{"compound": "decomposition of chemisorbed or physisorbed HCN to surface-bound CN and H on Ni/Si-terminated NiSi(111)", "method": "harmonic transition-state theory on optB88-vdW//rev-vdW-DF2", "remark": "the same calculation in rev-vdW-DF2 missed its lab check on barriers", "log10 of the forward rate constant in s⁻¹ at 200 °C": -0.3, "log10 of the forward rate constant in s⁻¹ at 300 °C": 2.1, "log10 of the forward rate constant in s⁻¹ at 400 °C": 3.9, "log10 of the reverse reaction rate per site in s⁻¹ at unit coverages and 300 °C": 3.2, "reactive sticking coefficient at 300 °C (log10)": 0.0}
{"compound": "decomposition of chemisorbed or physisorbed CHCHCHC to surface-bound CCHCHC and H on N/Ti-terminated TiN(100)", "method": "harmonic transition-state theory on optB88-vdW//rev-vdW-DF2", "remark": "the same calculation in rev-vdW-DF2 missed its lab check on barriers", "log10 of the forward rate constant in s⁻¹ at 200 °C": -2.5, "log10 of the forward rate constant in s⁻¹ at 300 °C": 0.1, "log10 of the forward rate constant in s⁻¹ at 400 °C": 1.9, "log10 of the reverse reaction rate per site in s⁻¹ at unit coverages and 300 °C": 9.2}
{"compound": "the reaction SiH3F* → SiH2F* + H* on Mo/Si-terminated tetragonal MoSi2(110)", "method": "harmonic transition-state theory on RPBE//rev-vdW-DF2", "remark": "it probably has a faster way to split", "log10 of the forward rate constant in s⁻¹ at 200 °C": 12.7, "log10 of the forward rate constant in s⁻¹ at 300 °C": 12.7, "log10 of the forward rate constant in s⁻¹ at 400 °C": 12.8, "log10 of the reverse reaction rate per site in s⁻¹ at unit coverages and 300 °C": 12.0, "reactive sticking coefficient at 300 °C (log10)": 0.0}
{"compound": "the reaction Ti(CH3CH(CH2)CH3)F3* → TiF3* + CH3CH(CH2)CH3* on Al-terminated Al3Ti(110)", "method": "harmonic transition-state theory on optB88-vdW//rev-vdW-DF2", "remark": "the same calculation in rev-vdW-DF2 missed its lab check on barriers; the saddle has no imaginary mode on a rigid slab; the program warned about an electronic state", "log10 of the forward rate constant in s⁻¹ at 200 °C": 3.8, "log10 of the forward rate constant in s⁻¹ at 300 °C": 5.5, "log10 of the forward rate constant in s⁻¹ at 400 °C": 6.6, "log10 of the reverse reaction rate per site in s⁻¹ at unit coverages and 300 °C": 9.5}
{"compound": "BH2Cl(ads) → BHCl(ads) + H(ads) on the Ir(111) surface", "method": "harmonic transition-state theory on RPBE//rev-vdW-DF2", "remark": "only an estimate, as no saddle converged", "log10 of the forward rate constant in s⁻¹ at 200 °C": 10.0, "log10 of the forward rate constant in s⁻¹ at 300 °C": 10.5, "log10 of the forward rate constant in s⁻¹ at 400 °C": 10.8, "log10 of the reverse reaction rate per site in s⁻¹ at unit coverages and 300 °C": 9.8, "reactive sticking coefficient at 300 °C (log10)": 0.0}
{"compound": "the reaction Si(CH3)(OC(CH3)(CHC(CH3)(O)))* → acac* + SiCH3* on Mo(110)", "system": "acac: acetylacetonate", "method": "harmonic transition-state theory on RPBE//rev-vdW-DF2", "log10 of the forward rate constant in s⁻¹ at 200 °C": 12.8, "log10 of the forward rate constant in s⁻¹ at 300 °C": 12.8, "log10 of the forward rate constant in s⁻¹ at 400 °C": 12.8, "log10 of the reverse reaction rate per site in s⁻¹ at unit coverages and 300 °C": 3.7}
{"compound": "elementary step SiH3Cl* + * → SiH3* + Cl* on TaSi2(10-12) with Si termination", "method": "harmonic transition-state theory on optB88-vdW//rev-vdW-DF2", "remark": "the same calculation in rev-vdW-DF2 missed its lab check on barriers; it probably has a faster way to split", "log10 of the forward rate constant in s⁻¹ at 200 °C": 9.3, "log10 of the forward rate constant in s⁻¹ at 300 °C": 9.9, "log10 of the forward rate constant in s⁻¹ at 400 °C": 10.3, "log10 of the reverse reaction rate per site in s⁻¹ at unit coverages and 300 °C": 4.8, "reactive sticking coefficient at 300 °C (log10)": -0.3}
{"compound": "CH3C(CH)CH3(ads) → CH3C(C)CH3(ads) + H(ads) on the Rh(111) surface", "method": "harmonic transition-state theory on r2SCAN+rVV10//rev-vdW-DF2", "remark": "the same calculation in rev-vdW-DF2 missed its lab check on barriers; the slab's lower magnetic state isn't used", "log10 of the forward rate constant in s⁻¹ at 200 °C": 12.6, "log10 of the forward rate constant in s⁻¹ at 300 °C": 12.7, "log10 of the forward rate constant in s⁻¹ at 400 °C": 12.8, "log10 of the reverse reaction rate per site in s⁻¹ at unit coverages and 300 °C": 7.2}
{"compound": "Al(CH3)I(ads) → AlI(ads) + CH3(ads) on Al3Ta(110) with Al termination", "method": "harmonic transition-state theory on RPBE//rev-vdW-DF2", "remark": "the saddle has no imaginary mode on a rigid slab; the surface itself rearranges", "log10 of the forward rate constant in s⁻¹ at 200 °C": 2.9, "log10 of the forward rate constant in s⁻¹ at 300 °C": 4.5, "log10 of the forward rate constant in s⁻¹ at 400 °C": 5.6}
{"compound": "the reaction CH3CH(CH3)N* → CH3C(CH3)N* + H* on Al-terminated θ-CuAl2(001)", "method": "harmonic transition-state theory on r2SCAN+rVV10//rev-vdW-DF2", "remark": "the same calculation in rev-vdW-DF2 missed its lab check on barriers", "log10 of the forward rate constant in s⁻¹ at 200 °C": 3.6, "log10 of the forward rate constant in s⁻¹ at 300 °C": 5.3, "log10 of the forward rate constant in s⁻¹ at 400 °C": 6.4, "log10 of the reverse reaction rate per site in s⁻¹ at unit coverages and 300 °C": 12.9}
{"compound": "bond scission of adsorbed CH3NCH that gives CH3N* and CH* on Si-terminated C54-type TiSi2(111)", "method": "harmonic transition-state theory on r2SCAN+rVV10//rev-vdW-DF2", "remark": "the same calculation in rev-vdW-DF2 missed its lab check on barriers; the surface itself rearranges", "log10 of the forward rate constant in s⁻¹ at 200 °C": 4.6, "log10 of the forward rate constant in s⁻¹ at 300 °C": 6.2, "log10 of the forward rate constant in s⁻¹ at 400 °C": 7.4, "log10 of the reverse reaction rate per site in s⁻¹ at unit coverages and 300 °C": 1.6}
{"compound": "the reaction SiI2CH2CHCH2* → SiICH2CHCH2* + I* on Si-terminated MnP-type RhSi(011) (axes b < a < c)", "method": "harmonic transition-state theory on optB88-vdW//rev-vdW-DF2", "remark": "the same calculation in rev-vdW-DF2 missed its lab check on barriers; no saddle, as the path falls straight to the products", "log10 of the forward rate constant in s⁻¹ at 200 °C": 10.9, "log10 of the forward rate constant in s⁻¹ at 300 °C": 11.2, "log10 of the forward rate constant in s⁻¹ at 400 °C": 11.5, "log10 of the reverse reaction rate per site in s⁻¹ at unit coverages and 300 °C": 8.1}
{"compound": "CHCHO(ads) → C2H2(ads) + O(ads) on the Cu(111) surface", "method": "harmonic transition-state theory on r2SCAN+rVV10//rev-vdW-DF2", "remark": "the same calculation in rev-vdW-DF2 missed its lab check on barriers", "log10 of the forward rate constant in s⁻¹ at 200 °C": -4.3, "log10 of the forward rate constant in s⁻¹ at 300 °C": -1.3, "log10 of the forward rate constant in s⁻¹ at 400 °C": 0.8, "log10 of the reverse reaction rate per site in s⁻¹ at unit coverages and 300 °C": 1.5}
{"compound": "CH2C(O)CHCCHC(ads) → CHC(O)CHCCHC(ads) + H(ads) on the Ru(0001) surface", "method": "harmonic transition-state theory on r2SCAN+rVV10//rev-vdW-DF2", "remark": "the same calculation in rev-vdW-DF2 missed its lab check on barriers", "log10 of the forward rate constant in s⁻¹ at 200 °C": 5.9, "log10 of the forward rate constant in s⁻¹ at 300 °C": 7.2, "log10 of the forward rate constant in s⁻¹ at 400 °C": 8.1, "log10 of the reverse reaction rate per site in s⁻¹ at unit coverages and 300 °C": 7.9}
{"compound": "the reaction N2* → 2 N* on Al/Co-terminated CoAl(110)", "method": "harmonic transition-state theory on RPBE//rev-vdW-DF2", "log10 of the forward rate constant in s⁻¹ at 200 °C": -14.3, "log10 of the forward rate constant in s⁻¹ at 300 °C": -9.7, "log10 of the forward rate constant in s⁻¹ at 400 °C": -6.4, "log10 of the reverse reaction rate per site in s⁻¹ at unit coverages and 300 °C": -7.7, "reactive sticking coefficient at 300 °C (log10)": -21.4}
{"compound": "CH3NH* → CH3* + NH* on Al/Sc-terminated Al3Sc(111)", "method": "harmonic transition-state theory on rev-vdW-DF2", "remark": "this method missed its lab check on barriers", "log10 of the forward rate constant in s⁻¹ at 200 °C": 0.7, "log10 of the forward rate constant in s⁻¹ at 300 °C": 2.9, "log10 of the forward rate constant in s⁻¹ at 400 °C": 4.6, "log10 of the reverse reaction rate per site in s⁻¹ at unit coverages and 300 °C": -5.8}